DFT results

compound, symmetry, case, method, remark, result
pristine TiN(100), -, "reaction TiCl4 → TiCl4* (between the inhibitors) at a full inhibitor layer of acetylacetone (enol) (bound by Hacac → C5H7O2* + ½ H2; 3.4 per nm²), less one molecule per cell,, 1.78 nm² cell", rev-vdW-DF2//r2SCAN+rVV10, not checked against measurements, reaction energy (from the separated reactants to the adsorbed products) -1.49 eV
Zr2Ni3Si4, Cmce, "r2SCAN structure, axes a < c < b", LAK + Boltzmann transport with a constant mean free path, not checked against measurements, "transverse orbital magnetoresistance Δρ/ρ (averaged over three axes, with field times mean free path at 100 T nm) 2.0 %; transverse orbital magnetoresistance Δρ/ρ (averaged over three axes, with field times mean free path at 1000 T nm) 50 %; longitudinal orbital magnetoresistance Δρ/ρ (averaged over three axes, with field times mean free path at 100 T nm) 0.77 %; longitudinal orbital magnetoresistance Δρ/ρ (averaged over three axes, with field times mean free path at 1000 T nm) 17 %"
conversion of surface-bound RuF5 and BH2 into surface-bound RuF4 and BH2F on Ru(0001), -, -, rev-vdW-DF2, this method puts whole depositions too far uphill; a bond is so stretched that an adsorbate may be little more than its pieces, reaction energy (each species adsorbed separately) -1.29 eV
gas-phase reaction SiCl3(OMe) → SiCl2(OMe) + Cl, -, -, a collision-limit estimate on ωB97M(2)//PBE0-D3(BJ), not checked against measurements, log10 of an upper bound on the high-pressure rate constant in s⁻¹ (200 °C) -34.5; log10 of an upper bound on the high-pressure rate constant in s⁻¹ (300 °C) -25.4; log10 of an upper bound on the high-pressure rate constant in s⁻¹ (400 °C) -19.0
the reaction Mo(NH)Br3* → Mo(NH)Br2* + Br* on Mo/N-terminated β-Mo2N(001), -, -, harmonic transition-state theory on RPBE//rev-vdW-DF2, the program warned about an electronic state, "log10 of the forward rate constant in s⁻¹ (200 °C) 10.0; log10 of the forward rate constant in s⁻¹ (300 °C) 10.5; log10 of the forward rate constant in s⁻¹ (400 °C) 10.8; log10 of the backward rate constant in s⁻¹ (300 °C, per site at unit coverages) 11.7"
gas-phase dissociative ionization e⁻ + AsHEt → AsEt + H⁺ + 2 e⁻, -, -, ωB97M-V//ωB97X-D3(BJ), not checked against measurements, thermochemical threshold energy at 0 K 16.37 eV
HF2⁻ attack on SiH2(OH)–OSiH3 (molecular model of HSQ) in water with cleavage of the Si–O bond, -, "3 further explicit waters, etchant at 1 mol/L, associative path", ωB97M-V/C-PCM//B3LYP-D4, this method missed its lab check, "Gibbs energy barrier at 25 °C (largest rise from the reactants or any minimum reached first) 43.9 kJ/mol; log10 of the Eyring rate per bond in s⁻¹ (25 °C, 1 mol/L of etchant) 5.1"
As substituting for one Al atom at a depth of 4.2 Å in Al/Ru-terminated RuAl(110), -, -, r2SCAN+rVV10 on rescaled rev-vdW-DF2 geometries, the same calculation in rev-vdW-DF2 missed its lab check on pure metals; the slab may have a lower magnetic state, "substitution energy (As taken from gaseous AsH3 minus 3/2 H2, Al returned to solid Al) -0.06 eV"
3C-SiC, F-43m, "Pb on C's site, neutral", r²SCAN, -, distance from Pb to Si (the 4 nearest Si) 2.31 Å; stretching force constant between Pb and Si (the 4 nearest Si) 16.8 eV/Å²
gaseous SiH2(vinyl), -, name: dihydrido(vinyl)silicon, ωB97M-V without VV10//ωB97X-D3(BJ), not checked against measurements, mean static electronic polarizability 9.05 Å³
adsorbed CHCHCHCHC on Ni(111), -, -, optB88-vdW//rev-vdW-DF2, the same calculation in rev-vdW-DF2 missed its lab check, formation energy (against CH4(g) and H2(g)) 5.23 eV
zincblende GaP, -, "P_i center, charge 0, spin 1/2, about Cs symmetry, nucleus: P with 4 Ga at 2.33 to 2.37 Å, 4.66 Å from the atom with the most spin, mean of 2 alike", DD-PBE0 on HSE06 geometries, the isotropic part lacks core polarization, isotropic ³¹P hyperfine coupling a 75.0 MHz; axial ³¹P hyperfine coupling b (A∥ = a + 2b) 10.6 MHz
amorphous 4:1:1 indium-gallium-zinc oxide, -, "Zn atom (bonded to 4 O at 1.92 to 2.09 Å), defect-free, quenched sample 3", r2SCAN with semicore states, such values missed their lab check; a learned potential made the glass, quadrupole coupling C_Q of ⁶⁷Zn 24.8 MHz
monoclinic HfO2, P21/c, "interstitial N next to interstitial N, charge -1, spin 1/2, about Ci symmetry, nucleus: O with 4 Hf at 2.15 to 2.26 Å, 4.54 Å from the atom with the most spin, mean of 2 alike", DD-PBE0 on HSE06 geometries, -, isotropic ¹⁷O hyperfine coupling a -2.57 MHz; axial ¹⁷O hyperfine coupling b (A∥ = a + 2b) -0.52 MHz; quadrupole coupling eQVzz/h of ¹⁷O -0.83 MHz; net spin on the atom (in its Voronoi cell) 0.003 electrons
HBr adsorbed on freestanding monolayer h-BN, -, "coverage 0.74 per nm², intact", r2SCAN+rVV10, not checked against measurements, adsorption energy (negative if bound) -0.20 eV
interstitial O near the interface of amorphous HfO2 on amorphous InGaZn4O7, -, "3.1 Å into the amorphous InGaZn4O7 from interface 1, bonded to 1 Ga + 1 In + 2 Zn at charge 0, bonded to 1 Ga + 1 In + 2 Zn at charge -2", HSE, one site in one model, "net spin moment (charge state -2) 0.00 μB; length of the O atom's shortest bond, to Zn (charge state -2) 1.925 Å; intrinsic atomic orbital (IAO) charge of the O atom (charge state -2) -1.05 e"
reaction Ti(CH3NCH2)(N(CH3)2)Cl2* → Ti(N(CH3)2)Cl2* + CH3NCH2* on Al-terminated Al3Ti(110), -, -, r2SCAN+rVV10//rev-vdW-DF2, the same calculation in rev-vdW-DF2 missed its lab check, activation barrier from the adsorbed reactant 0.48 eV
gas-phase ion-pair formation e⁻ + Rh(EtCp) → Rh⁺ + EtCp⁻ + e⁻, -, -, r2SCAN-D4//ωB97X-D3(BJ), not checked against measurements; an atom's spin-orbit lowering may be too small, thermochemical threshold energy at 0 K 9.18 eV
gaseous ClO, -, name: chlorine monoxide, PBE0-D3(BJ)//ωB97X-D3(BJ), not checked against measurements, vertical ionization energy 10.96 eV; vertical electron affinity 1.94 eV; anion vertical detachment energy 2.21 eV
"H-capped silicon (100)-(2×1) surface, one H on each atom of the dimers", -, "reaction Si-H* + Si(nPr)(OMe)3 → Si-OMe* + SiH(nPr)(OMe)2 (Si(nPr)(OMe)3 = trimethoxy(propyl)silane), 1.18 nm² cell", ωB97M-V//r2SCAN+rVV10, not checked against measurements, reaction energy (from the separated reactants to the adsorbed products) -0.20 eV; reaction energy (from the separated reactants to the separated products) 0.32 eV; desorption energy of the gaseous product 0.52 eV
clean W(110) single-crystal surface, -, "ordered monolayer of the amine C18H39N (R-NH2 → RNH2*, R = octadecyl)", rev-vdW-DF2, "not checked against measurements; a small difference, which magnifies errors", "reaction energy per added molecule (on going from 3.54 to 4.04 per nm², negative if favourable) -1.9 eV; reaction energy per added molecule (on going from 4.04 to 4.72 per nm², negative if favourable) -2.4 eV"
hydroxylated monoclinic ZrO2(-111) with 4.5 bridging OH nm⁻², -, "reaction [C4H9S]* + HfCl4 → Cl* + [C4H9S]HfCl3 at a full inhibitor layer of butanethiol (bound by BuSH + OH* → C4H9S* + H2O; 3.0 per nm²), less one molecule per cell,, 1.33 nm² cell, gas at 10 Pa", transition-state theory on ωB97M-V//r2SCAN+rVV10, "not checked against measurements; from a constrained structure, not a true saddle; the adsorbed product is only the whole precursor, with a bridging ligand; the products lie above the transition state; the top may be a constrained point on the way into the layer; with estimated vibrations", "log10 of the net rate per site in s⁻¹, ignoring competing reactions (150 °C) -22.2; log10 of the net rate per site in s⁻¹, ignoring competing reactions (250 °C) -14.2; log10 of the net rate per site in s⁻¹, ignoring competing reactions (350 °C) -8.7"
TiO2 in the amorphous state, -, "reaction Ti-O + H2 → Ti-H + H-O of one molecule with one Ti-O bond, at one 2.22 Å bond picked as typical, with the attacked Ti bonded to 6 O, and the leaving O to 4 Ti at angles of 101°, 109° and 141° to the bond", rev-vdW-DF2 on r2SCAN+rVV10 geometries, not checked against measurements; a learned potential made the glass; the search is unsure in glasses with a metal; includes a lasting rearrangement of the glass, energy of the molecule beside the bond before it reacts (relative to the free gas and the empty glass) 0.29 eV
Σ3 (55-7)_1/(-1-13)_2 ATGB (rotation axis [1-10]) in diamond-cubic C, -, -, r²SCAN, a lower structure may exist; may depend on the cell's size, shortest C-C distance 1.47 Å
one Mn atom on free-standing monolayer 1H-WSe2 with two neighbouring Se vacancies in the upper face, -, at the transition state for passing through, r2SCAN+rVV10, -, deformation energy of the sheet 4.30 eV
amorphous SiO2 with 4.1 OH per nm², -, "band of the bend of OH bonded to Si (mixed with the Si-O stretch of OH bonded to Si; the higher in wavenumber of 2 such; 2 modes per cell) at the reacting site before the step O-H* + O-MoCl4* → (O)2MoCl3* + HCl (earlier: MoCl5 binds at O-H and loses Cl as HCl), 1.5 nm² cell", r2SCAN+rVV10, "such values missed their lab check in r2SCAN+rVV10; one small patch, and a learned potential made the glass", harmonic wavenumber of the band's lowest mode 877 cm-1; harmonic wavenumber of the band's highest mode 896 cm-1
amorphous InGaZnO4 of low density (4.75 g/cm³), -, "O atom (of a hydroxyl; neighbours Ga at 1.93 Å (which has 4 O), Zn at 2.18 Å (4 O); H at 0.975 Å; 0.98 Å from the defect) at interstitial H (charge +1; as a hydroxyl; nearest metals Ga at 2.4 Å, Zn at 2.5 Å, Zn at 2.7 Å, Zn at 2.7 Å and Zn at 3.2 Å)", r2SCAN ΔSCF, "a learned potential made the glass; without the cell's charged background, about 0.2 eV higher per unit of positive charge", core-level O 1s binding-energy shift (relative to its element's mean in the defect-free film) 1.70 eV
"a-SiOC (9 at.% C, H-free, Si42C10O64 supercell)", -, "one Kr atom, at one cell's lowest site, centred 3.46 Å from the nearest atom of the undisturbed glass, closest contacts Kr to O 3.47 Å and Kr to O 3.61 Å, at rest", r2SCAN+rVV10, the glass is a bond-switching model, harmonic wavenumber of the guest with the glass held still (highest mode) 30 cm-1; harmonic wavenumber of the guest with the glass held still (2nd highest mode) 20 cm-1; harmonic wavenumber of the guest with the glass held still (3rd highest mode) 10 cm-1
gaseous Mo(HCOO)Cl3, -, -, r2SCAN-D4//ωB97X-D3(BJ), "the singlet is spin-contaminated, so the true gap may be twice this", energy of the singlet relative to the triplet 43.4 kJ/mol
gas-phase dissociative ionization e⁻ + B(vinyl)3 → B(vinyl)2 + C2H3⁺ + 2 e⁻, -, -, CCSD(T)//ωB97X-D3(BJ), not checked against measurements, thermochemical threshold energy at 0 K 13.33 eV
"disordered RuO2 layer on Ru(0001), with 3.8 OH per nm² (a model of ruthenium's native oxide)", -, "reaction Hf(NMe2)4 → C8H23HfN4* + H* (by C-H scission; Hf(NMe2)4 = tetrakis(dimethylamido)hafnium) at a full inhibitor layer of aniline (bound by aniline + OH* → C6H6N* + H2O; 3.8 per nm²), less one molecule per cell,, 1.57 nm² cell", optB88-vdW//r2SCAN+rVV10, not checked against measurements; its electronic state is in doubt; one patch of a glass that a learned potential made, "transition-state energy (relative to the separated reactants) -0.53 eV; activation barrier (from the adsorbed state) 0.75 eV; shift of the transition-state energy by the inhibitor (inhibited less uninhibited surface, each at its best site) 1.39 eV; reaction energy (from the separated reactants to the adsorbed products) -1.55 eV"
SiH3(NiPr2) adsorbed on bare AlN(10-10), -, "coverage 1.08 per nm², intact", r2SCAN+rVV10, "at best metastable, as a reacted form is lower in r2SCAN+rVV10", net Bader charge on the adsorbate -0.15 e; vacuum level shift on adsorption -1.40 eV